Crystal; System; Method; Remark; Result
bare (010) surface of NiSi (space group Pnma, b < a and b < c); "surface Ni atom (bonded to H and 4 Si, and to Si of the adsorbate; 0.2 Å above the adsorbate-free surface's top heavy atom; one of 2 alike) beside intact adsorbed Si2H6, surface coverage 0.89 nm⁻²"; RPBE ΔSCF on r²SCAN+rVV10 geometries; "its lab check passed, but had no case like this; the thin slab distorts; the surface is metastable, as it has a lower form; at best metastable, as a reacted form is lower"; binding energy offset of the nickel 2p3/2 photoemission peak from the substrate's own peak -0.25 eV
pristine NiAl(110); "Ni atom (in C3NiO3; bonded to 3 C, and to 2 Ni and Al of the surface) of reacted Ni(CO)4 (split into C3NiO3 (on Al and Ni) and CO (on Ni)), surface coverage 1.08 nm⁻²"; r²SCAN ΔSCF on r²SCAN+rVV10 geometries; "not checked against measurements; other products may be lower; less sure for a transition metal in a compound"; "Ni 2p3/2 BE shift from Ni with 4 bonded C neighbors in Ni(CO)₄ vapor (WF of the adsorbate-free surface added) -3.22 eV; nickel 2p3/2 chemical shift (initial-state part, relative to nickel bonded to 4 C in Ni(CO)₄ vapour, after adding the work function of the surface without adsorbates) -0.87 eV; final-state (FS) term of the Ni 2p3/2 CLS (ref. Ni bound to 4 C in Ni(CO)₄ gas, adsorbate-free surface WF added) -2.35 eV"
gaseous bis(acetylacetonato)nickel (Ni(acac)2); Ni atom (bonded to 4 O), single molecule in vacuum; r²SCAN ΔSCF on r²SCAN+rVV10 geometries; "its lab check passed, but lacked some of these elements; functionals disagree widely; less sure for a transition metal in a compound"; "ΔBE(Ni 2p3/2) vs. gas-phase Ni(CO)₄ (reference Ni bonded to 4 C) -2.03 eV; initial-state contribution to the Ni 2p3/2 core-level shift relative to Ni bonded to 4 C in gas-phase Ni(CO)₄ -2.47 eV; Ni 2p3/2 BE shift due to final-state effects, referenced to Ni with 4 bonded C neighbors in Ni(CO)₄ vapor 0.44 eV"